DFT results

With r2SCAN, we obtain for a Ga atom (neighbours O at 1.82, 1.83 and 1.90 Å; nearest metal In at 2.99 Å; 1.85 Å from the defect) at an O vacancy (charge +1; the missing O was bonded to 1 In and 1 Ga; nearest metals Ga at 1.9 Å, In at 1.9 Å, In at 3.2 Å, Zn at 3.5 Å and Zn at 3.9 Å) in low-density amorphous InGaZnO$_{4}$ (4.75 g/cm³) (remark: a learned potential made the glass; this form is never the stable one in HSE06) a net s spin on the atom (in its PAW sphere) of 0.053 electrons, a net p spin on the atom (in its PAW sphere) of 0.079 electrons and a net d spin on the atom (in its PAW sphere) of 0.007 electrons.